First-principles data

formula & space group & system & functional & remark & result \\
\hline
Bi$_2$MoO$_6$ (100) surface & Pca2$_1$, no. 29 & outermost layer O, subsurface half a plane of O, Mo, 2 Bi, half a plane of O and 3 O & r2SCAN meta-GGA & - & calculated gap at face 2.39 eV \\
thorium oxide selenide & P4/nmm, no. 129 & N-on-Se substitution (N$_{\mathrm{Se}}$) & r2SCAN with HSE06 band edges & - & zero phonon line (electron capture at charge 0) 1.19 eV; relaxation energy (electron capture at charge 0) 0.71 eV; mean phonon energy (electron capture at charge 0) 35 meV; lower bound on the Huang Rhys factor (electron capture at charge 0) 20.2; classical barrier to nonradiative capture (electron capture at charge 0) 0.08 eV; emission peak if radiative (electron capture at charge 0) 0.48 eV \\
praseodymium orthogallate (100) surface & Pnma, no. 62 & outermost layer 2 O, subsurface Pr & r2SCAN meta-GGA & - & outer atoms move out from slab middle (O) -0.22 Å \\
Er3CuSnS7 & P63 & Sb on Sn's site, in the growth that favours it most & r2SCAN with HSE06 band edges & - & formation energy with Fermi level at valence band top (charge +1) -0.27 eV; formation energy with Fermi level at valence band top (charge 0) 0.97 eV; formation energy with Fermi level at valence band top (charge -1) 2.35 eV \\
Y$_2$Zn$_3$Ge (111) surface & Fmmm, no. 69 & outermost layer ZnGe, subsurface 2 Y & r2SCAN meta-GGA & - & outer atoms move out from slab middle (Zn) -0.27 Å; outer atoms move out from slab middle (Ge) -0.15 Å \\
InGa$_3$Sb$_4$ & P$\bar{4}$3m, no. 215 & neutral Sb vacancy (V$_{\mathrm{Sb}}$), Sb-rich & r2SCAN+rVV10 & - & unrelaxed formation energy 3.47 eV \\
Ca3Al2Si3O12 & Ia-3d & interstitial H & r2SCAN with HSE06 band edges & - & transition level above valence band (+1/-1) 4.66 eV; transition level below conduction band (+1/-1) 2.41 eV \\
orthorhombic bismuth orthotantalate & - & antisite Bi on the Ta sublattice (Bi$_{\mathrm{Ta}}$) & DD-RSH-CAM & - & transition level above valence band (+2/+1) 0.83 eV; transition level below conduction band (+2/+1) 4.39 eV; transition level above valence band (+1/0) 1.03 eV; transition level below conduction band (+1/0) 4.19 eV; transition level above valence band (0/-2) 2.78 eV; transition level below conduction band (0/-2) 2.44 eV \\
MgIn$_2$N$_2$ (10$\bar{1}$4) surface & R$\bar{3}$m, no. 166 & outermost layer In, subsurface N & r2SCAN meta-GGA & - & outer atoms move out from slab middle (In) -0.12 Å \\
YZnAsO (001) surface & P4/nmm, no. 129 & outermost layer half a plane of Zn, subsurface As & r2SCAN meta-GGA & - & work function 4.7 eV \\
CsCuS$_4$ & P2$_1$2$_1$2$_1$, no. 19 & N-on-S substitution (N$_{\mathrm{S}}$), Wyckoff position 4a (0.15, 0.36, 0.85) & r2SCAN+rVV10 with HSE06 band edges & - & emission width at 300 K (hole capture at charge -1) 0.41 eV \\
α-Mg2V2O7 & P21/c & self-trapped electron & r2SCAN meta-GGA & - & trapping energy 0.86 eV; level below conduction band 1.78 eV; distortion energy 0.92 eV; hopping barrier 0.34 eV \\
SrSbAsO$_6$ (10$\bar{1}$1) surface & P312, no. 149 & outermost layer O, subsurface O and As, from the bulk band edges & HSE06 hybrid DFT & - & electron affinity 3.9 eV \\
AgPdRhO$_4$ (110) surface & Imma, no. 74 & outermost layer 2 O, subsurface PdRh, from the bulk band edges & r2SCAN meta-GGA & - & ionization potential 5.6 eV \\
SrAg$_2$Sn$_2$ & I4/mmm, no. 139 & neutral Sn vacancy (V$_{\mathrm{Sn}}$), Sn-rich & r2SCAN meta-GGA & - & defect formation energy 1.3 eV \\
BaTb$_2$S$_4$ (100) surface & Pnma, no. 62 & outermost layer Ba, subsurface S, from the bulk band edges & r2SCAN+rVV10 & 4f levels left out & electron affinity 2.5 eV \\
germanium & - & Sb–Al defect pair (Sb$_{\mathrm{Ge}}$–Al$_{\mathrm{Ge}}$) & HSE06 hybrid DFT & - & net spin moment (charge 0) 0 μB \\
BaNiO2 & Cmcm & (010) surface, ending in Ba over 2 O, from the bulk band edges & r2SCAN+U & - & ionization potential 2.3 eV \\
SrAl & P6$_3$/mmc, no. 194 & - & r2SCAN+rVV10 & - & nearest neighbours (Al–Al) 2.59 Å; nearest neighbours (Sr–Al) 3.45 Å \\
LaIrSiN (001) surface & P4/nmm, no. 129 & outermost layer N, subsurface La & r2SCAN meta-GGA & - & work function 2.2 eV \\
Y$_4$Hf$_3$O$_{12}$ & P$\bar{1}$, no. 2 & Mg-on-Y substitution (Mg$_{\mathrm{Y}}$), Wyckoff 2i, x = 0.11, y = 0.13, z = 0.4, growth conditions giving the defect its lowest formation energy & r2SCAN with HSE06 band edges & - & formation energy with Fermi level at valence band top (charge +1) 1.05 eV; formation energy with Fermi level at valence band top (charge 0) 1.87 eV; formation energy with Fermi level at valence band top (charge -1) 3.17 eV \\
hexagonal gallium sesquisulfide (10$\bar{1}$0) surface & P6$_1$, no. 169 & outermost layer Ga, subsurface Ga$_3$S$_6$, from the bulk band edges & r2SCAN meta-GGA & - & electron affinity 3.8 eV \\
La$_6$Ni$_6$P$_{17}$ (211) surface & I$\bar{4}$3m, no. 217 & outermost layer 2 P, subsurface P & r2SCAN meta-GGA & - & work function 4.4 eV \\
Ba2SnS4 & Ama2 & (010) surface, ending in half a plane of Ba over S & r2SCAN+rVV10 & - & calculated gap at face 2.96 eV \\